We ran LAK with a full core hole on r2SCAN geometries on an O atom (neighbours Zn at 1.98 Å (which has 4 O), In at 2.08 Å (5 O), In at 2.13 Å (5 O), In at 2.54 Å (4 O); 3.09 Å from the defect) at an O vacancy (charge 0; the missing O was bonded to 3 In; nearest metals In at 1.9 Å, In at 2.0 Å, In at 2.1 Å, Zn at 2.9 Å and Ga at 3.4 Å) in amorphous InGaZnO4 (cooled at 3 K/ps) (remark: such values missed their lab check; a learned potential made the glass) and found that its O K-edge XAS onset shift vs. the same atom in the defect-free structure is -0.70 eV and its O K-edge XANES centroid shift (same atom, with defect minus without) is 0.01 eV.
When an O atom (of a hydroxyl; neighbours Ga at 2.02 Å (which has 5 O), Ga at 2.06 Å (5 O), Zn at 2.06 Å (5 O); H at 0.985 Å; 0.98 Å from the defect) at interstitial H (charge +1; as a hydroxyl; nearest metals Ga at 2.6 Å, Zn at 2.6 Å, Ga at 2.6 Å, Ga at 2.9 Å and Ga at 3.3 Å) in amorphous oxide with a metal composition of In:Ga:Zn = 2:3:1 is calculated with r2SCAN with a full core hole (remark: such values missed their lab check; a learned potential made the glass), the O K-edge XAS onset shift vs. the same atom in the defect-free structure is 1.61 eV and the O K-edge XANES centroid shift (same atom, with defect minus without) is 0.90 eV.
When an O atom (of a hydroxyl; neighbours Zn at 2.10 Å (which has 4 O), In at 2.24 Å (6 O), In at 2.30 Å (6 O); H at 0.984 Å; 0.98 Å from the defect) at interstitial H (charge +1; as a hydroxyl; nearest metals Zn at 2.4 Å, Zn at 2.4 Å, In at 2.5 Å, In at 2.6 Å and In at 2.7 Å) in amorphous In-Ga-Zn oxide (In:Ga:Zn = 2:1:3) is calculated with LAK with a full core hole on r2SCAN geometries (remark: such values missed their lab check; a learned potential made the glass), the O K-edge XAS onset shift vs. the same atom in the defect-free structure is 2.01 eV and the O K-edge XANES centroid shift (same atom, with defect minus without) is 0.91 eV.